formula, symmetry, system, method, remark, formation energy per atom [eV atom⁻¹]
monoclinic SnCdAg2STe3, "Cm, monoclinic", Cm atomic arrangement with 50% mixed pairs, PET-OMat-S (machine-learned potential), -, -0.26
antifluorite Be2Si, -, -, PET-OMAD-S (machine-learned potential), -, 0.22
hexagonal Ni6PdMn, "P-6m2, hexagonal", -, PET-OMat-S (machine-learned potential), -, -0.02
monoclinic V2FeTeSe5, "Cm, monoclinic", -, vdW-DF2, doubtful: it includes the strain energy of another functional's geometry, -0.32